DFT (r2SCAN) predicts that a Zn atom (with a share of the trapped electrons; neighbours O at 1.96, 2.06 and 2.08 Å; nearest metal Zn at 2.62 Å; 1.84 Å from the defect) at an O vacancy holding one H (charge -1; as H on metal; the missing O was bonded to 1 In and 3 Zn; nearest metals In at 1.5 Å, Zn at 1.8 Å, Zn at 1.9 Å, Zn at 2.2 Å and In at 3.3 Å) in amorphous oxide of In and Zn in the atomic ratio 1:3 (remark: such values missed their lab check; a learned potential made the glass; it may ionize in a larger cell; metals trap two of the electrons, and in HSE06 such forms are almost never as stable as charge +1) has a quadrupole coupling C_Q of ⁶⁷Zn of 13.8 MHz and a field-gradient asymmetry η of 0.66. DFT (r2SCAN) gives a Zn atom (bonded to 4 O; 3.36 Å from the defect) at an O vacancy (charge 0; the missing O was bonded to 1 Ga and 2 Zn; nearest metals Zn at 1.3 Å, Ga at 1.6 Å, Zn at 1.7 Å, Zn at 3.4 Å and Ga at 3.5 Å) in amorphous oxide of Ga and Zn in the atomic ratio 1:2 (remark: such values missed their lab check; a learned potential made the glass) a quadrupole coupling C_Q of ⁶⁷Zn of 27.7 MHz and a field-gradient asymmetry η of 0.26. HSE06 on r2SCAN geometries gives a Zn atom (bonded to 4 O; 2.78 Å from the defect) at an O vacancy with one H 2.5 Å away (charge -1; as H on metal; the missing O was bonded to 2 In and 2 Zn; the metals nearest to the vacant site are In at 1.6 Å, In at 1.9 Å, In at 2.5 Å, Zn at 2.5 Å and Zn at 2.8 Å) in amorphous In-Ga-Zn-O (In:Ga:Zn = 5:1:6) (remark: such values missed their lab check; a learned potential made the glass; it may ionize in a larger cell; metals trap two of the electrons, and in HSE06 such forms are almost never as stable as charge +1; includes a lasting rearrangement of the glass) a quadrupole coupling C_Q of ⁶⁷Zn of 29.3 MHz. HSE06 on r2SCAN geometries gives a Zn atom (neighbours O at 1.97, 2.03 and 2.14 Å; H at 1.55 Å; nearest metal Ga at 2.90 Å; 1.55 Å from the defect) at interstitial H (charge -1; as H on metal; nearest metals Zn at 1.6 Å, Zn at 2.2 Å, Zn at 2.4 Å, Zn at 2.8 Å and Ga at 2.8 Å) in amorphous oxide of Ga and Zn in the atomic ratio 1:1 (remark: such values missed their lab check; a learned potential made the glass; usually not the lowest form at this charge; includes a lasting rearrangement of the glass; the sign means little, as η is near 1) a quadrupole coupling C_Q of ⁶⁷Zn of -31.5 MHz and a field-gradient asymmetry η of 0.91. LAK on r2SCAN geometries predicts that a Zn atom (neighbours O at 1.92, 1.98 and 2.08 Å; H at 1.75 Å; nearest metal Zn at 2.95 Å; 1.75 Å from the defect) at an O vacancy with one H 3.0 Å away (charge -1; as H on metal; the missing O was bonded to 2 Ga and 2 Zn; the metals nearest to the vacant site are Ga at 1.1 Å, Ga at 1.7 Å, Zn at 2.5 Å, Ga at 3.2 Å and Zn at 3.4 Å) in amorphous oxide of Ga and Zn in the atomic ratio 2:1 (remark: such values missed their lab check; a learned potential made the glass; metals trap two of the electrons; includes a lasting rearrangement of the glass) has a quadrupole coupling C_Q of ⁶⁷Zn of -20.9 MHz and a field-gradient asymmetry η of 0.84. LAK on r2SCAN geometries predicts that a Zn atom (bonded to 3 O; to 4 O without the defect; 1.63 Å from the defect) at an O vacancy (charge 0; the missing O was bonded to 1 Ga and 3 Zn; nearest metals Zn at 1.5 Å, Zn at 1.6 Å, Zn at 1.6 Å, Ga at 2.6 Å and Zn at 3.2 Å) in amorphous Ga-Zn oxide (Ga:Zn = 1:5) (remark: such values missed their lab check; a learned potential made the glass) has a quadrupole coupling C_Q of ⁶⁷Zn of 20.2 MHz. LAK on r2SCAN geometries gives a Zn atom (bonded to 4 O; 3.75 Å from the defect) at an O vacancy holding one H (charge -1; as H on metal; the missing O was bonded to 2 Ga and 1 Zn; nearest metals Ga at 1.5 Å, Ga at 1.5 Å, Zn at 2.0 Å, Zn at 3.8 Å and In at 3.8 Å) in amorphous InGaZnO4 (remark: such values missed their lab check; a learned potential made the glass; metals trap two of the electrons, and in HSE06 such forms are almost never as stable as charge +1) a quadrupole coupling C_Q of ⁶⁷Zn of 26.6 MHz. DFT (r2SCAN) predicts that a Zn atom (bonded to 4 O; 2.46 Å from the defect) at interstitial H (charge -1; as a hydroxyl; nearest metals Zn at 2.5 Å, Zn at 2.5 Å, Zn at 2.5 Å, Zn at 2.6 Å and Zn at 3.1 Å) in amorphous oxide of In and Zn in the atomic ratio 1:5 (remark: such values missed their lab check; a learned potential made the glass; it may ionize in a larger cell; metals trap two of the electrons, and in HSE06 such forms are almost never as stable as charge +1) has a quadrupole coupling C_Q of ⁶⁷Zn of 14.0 MHz and a field-gradient asymmetry η of 0.60.